[DFT (PBEsol)] diffusion of the Al vacancy along the coincidence interface of IrAl(110) with O-terminated α-quartz SiO2(0001), commensurate 10:6 interface supercell, rotated 0°, SiO₂ strained 1.4%/-0.6% (remark: the same calculation in r2SCAN missed its lab check; an idealized interface): segregation energy of the defect from the IrAl lattice interior (negative = trapped at the boundary) = 1.51 eV
[DFT (PBEsol)] diffusion of the interstitial C along the coincidence interface of IrAl(110) with Ta-terminated WC-type TaN(0001), commensurate 9:16 interface supercell, rotated 5.9°, TaN strained -0.4%/-4.2% (remark: the same calculation in r2SCAN missed its lab check; an idealized interface): segregation energy of the defect from the IrAl lattice interior (negative = trapped at the boundary) = -4.05 eV
[DFT (r2SCAN)] Σ3 (111)[11̄0] symmetric tilt grain-boundary diffusion of the substitutional Cl–vacancy pair, vacancy on Ir sites, in CsCl-type IrAl (remark: not checked against measurements): segregation energy of the defect from the IrAl lattice interior (negative = trapped at the boundary) = -2.84 eV